Simulation summary

An In atom (with a share of the trapped electrons; neighbours O at 2.11, 2.13 and 2.21 Å; nearest metal Zn at 2.53 Å; 1.99 Å from the defect) at an O vacancy (charge 0; the missing O was bonded to 1 In and 2 Zn; nearest metals In at 2.0 Å, Zn at 2.2 Å, Zn at 2.6 Å, Ga at 3.1 Å and Ga at 3.3 Å) in underdense amorphous InGaZnO4 of density 4.75 g/cm³ was studied in LAK ΔSCF on r²SCAN geometries (remark: not checked against measurements; a learned potential made the glass; includes a lasting rearrangement of the glass), where its In 3d core-level shift (CLS) from the mean In binding energy in the pristine film equals -0.33 eV.
An In atom (neighbours O at 2.11, 2.14, 2.14, 2.16 and 2.43 Å; H at 1.89 Å; nearest metal In at 3.23 Å; 1.89 Å from the defect) at interstitial H (charge -1; as H on metal; nearest metals In at 1.9 Å, In at 1.9 Å, In at 2.6 Å, In at 2.6 Å and In at 3.8 Å) in In2O3 in the amorphous phase was studied in LAK ΔSCF on r²SCAN geometries (remark: not checked against measurements; a learned potential made the glass; usually not the lowest form at this charge; without the cell's charged background, about 0.2 eV higher per unit of positive charge), where its In 3d core-level shift (CLS) from the mean In binding energy in the pristine film equals -0.30 eV.
Within LAK ΔSCF on r²SCAN geometries, an In atom (with a share of the trapped electrons; neighbours O at 2.10, 2.27 and 2.53 Å; nearest metal Zn at 2.60 Å; 3.08 Å from the defect) at interstitial H (charge -1; as a hydroxyl; nearest metals In at 2.6 Å, In at 2.6 Å, Ga at 2.6 Å, In at 3.0 Å and In at 3.1 Å) in amorphous In-Ga-Zn oxide (In:Ga:Zn = 2:1:1) (remark: not checked against measurements; a learned potential made the glass; it may ionize in a larger cell; metals trap two of the electrons, and in HSE06 such forms are almost never as stable as charge +1; includes a lasting rearrangement of the glass; without the cell's charged background, about 0.2 eV higher per unit of positive charge) is found to have an In 3d core-level shift (CLS) from the mean In binding energy in the pristine film of -0.49 eV.
An In atom (neighbours O at 2.13, 2.22, 2.24, 2.27 and 2.48 Å; H at 1.74 Å; nearest metal Zn at 3.16 Å; 1.74 Å from the defect) at interstitial H (charge -1; as H on metal; nearest metals In at 1.7 Å, In at 3.1 Å, In at 3.3 Å, Ga at 3.6 Å and Zn at 3.7 Å) in amorphous oxide with a metal composition of In:Ga:Zn = 3:1:2 was studied in LAK ΔSCF on r²SCAN geometries (remark: not checked against measurements; a learned potential made the glass; usually not the lowest form at this charge; without the cell's charged background, about 0.2 eV higher per unit of positive charge), where its In 3d core-level shift (CLS) from the mean In binding energy in the pristine film equals -0.21 eV.
Within HSE06 ΔSCF on r²SCAN geometries, an In atom (with a share of the trapped electrons; neighbours O at 2.07, 2.13 and 2.13 Å; H at 2.34 Å; nearest metal In at 2.97 Å; 1.66 Å from the defect) at an O vacancy holding one H (charge -1; as H on metal; the missing O was bonded to 3 In and 1 Zn; nearest metals In at 1.7 Å, In at 2.0 Å, In at 2.3 Å, In at 3.5 Å and In at 3.9 Å) in amorphous oxide with a metal composition of In:Ga:Zn = 10:1:1 (remark: not checked against measurements; a learned potential made the glass; it may ionize in a larger cell; metals trap two of the electrons, and in HSE06 such forms are almost never as stable as charge +1; without the cell's charged background, about 0.2 eV higher per unit of positive charge) is found to have an In 3d core-level shift (CLS) from the mean In binding energy in the pristine film of -0.31 eV.
A metal with a share of the trapped electrons at an O vacancy (charge 0) in amorphous oxide with a metal composition of In:Ga:Zn = 3:1:1 was studied in LAK ΔSCF on r²SCAN geometries (remark: not checked against measurements; a learned potential made the glass; some sites may ionize in a larger cell; some sites include a lasting rearrangement of the glass), where its mean In 3d core-level binding-energy shift over 20 In sites (relative to the In mean in the defect-free film) equals -0.29 eV, its lowest In 3d chemical shift from the mean indium binding energy in the defect-free film (20 sites where the atom is indium) equals -0.82 eV, its In 3d BE shift vs. the defect-free film's In mean (highest of 20 sites occupied by In) equals 0.07 eV, its In 3d binding energy shift scatter (1σ, 20 sites where the selected atom is In) equals 0.25 eV, its ΔEB(In 3d) relative to the In average in the defect-free film (mean of the 15 sites coordinated to 4 O) equals -0.28 eV and its ΔEB(In 3d) relative to the In average in the defect-free film (mean of the 3 sites coordinated to 5 O) equals -0.51 eV.
An In atom (with a share of the trapped electrons; neighbours O at 2.13, 2.18, 2.22 and 2.25 Å; nearest metal Ga at 2.86 Å; 1.76 Å from the defect) at an O vacancy (charge 0; the missing O was bonded to 1 In, 1 Ga and 1 Zn; nearest metals Ga at 1.4 Å, In at 1.8 Å, Zn at 2.4 Å, Zn at 3.2 Å and Zn at 3.3 Å) in amorphous oxide with a metal composition of In:Ga:Zn = 1:1:2 was studied in HSE06 ΔSCF on r²SCAN geometries (remark: not checked against measurements; a learned potential made the glass), where its In 3d core-level shift (CLS) from the mean In binding energy in the pristine film equals -0.15 eV.
An In atom (with a share of the trapped electrons; neighbours O at 2.08, 2.20 and 2.32 Å; nearest metal In at 3.14 Å; 1.65 Å from the defect) at an O vacancy (charge 0; the missing O was bonded to 2 In and 1 Ga; nearest metals In at 1.7 Å, In at 1.8 Å, Ga at 2.4 Å, In at 3.0 Å and Ga at 3.4 Å) in amorphous oxide with a metal composition of In:Ga:Zn = 3:2:1 was studied in LAK ΔSCF on r²SCAN geometries (remark: not checked against measurements; a learned potential made the glass), where its In 3d core-level shift (CLS) from the mean In binding energy in the pristine film equals -0.60 eV.